Compound & Case & Method & Remark & Result \\
\hline
a free-standing (101) film of 8 cation layers cut from polar orthorhombic (Pca21) ZrO2 & polar axis c, with 3 × (O added as a peroxide) on each face per 37 Å² cell & r2SCAN+rVV10 & not checked against measurements & cation layer 7–8 spacing (numbering from the +P face) 1.787 Å \\
the aqueous cleavage of the Ga-As bond of Ga(OH)2(H2O)-AsH2 (a cluster model of GaAs) by HBr & 3 further explicit waters, etchant at 1 mol/L, its parts already together, a path on which the metal first binds the new group & r2SCAN-D4/SMD//B3LYP-D4 & this method missed its lab check; includes the metal's uptake of water; the metal may hold too few waters & Gibbs free energy of association of the separated reactants into the reactant complex at 25 °C -27.9 kJ/mol; ΔG of TS1 for Ga-Br bond formation at 25 °C with respect to the separate reactants -12.1 kJ/mol; Gibbs free energy at 25 °C of intermediate Int1 (after the metal binds a new ligand other than water, before bond cleavage) referenced to the infinitely separated reactants -46.5 kJ/mol; Gibbs free energy of the second transition state (H transfer) relative to the separated reactants at 25 °C 18.8 kJ/mol; Gibbs free energy of the second intermediate (bond intact, new non-water ligand on the metal) relative to the separated reactants at 25 °C -2.4 kJ/mol; free energy of the product complex with respect to the isolated reactants at 25 °C -29.7 kJ/mol \\